Formula; Space group; Case; Method; Electronic density of states near the Fermi level (within about 0.2 eV) [states/eV per atom]
Hf₃Al₂(100) surface; P4₂/mnm, no. 136; film 15.0 angstroms in thickness; HSE06; 0.739
L12 Ni₃Ge(311) surface; Pm3̄m, no. 221; film 5.3 angstroms in thickness; HSE06; 0.382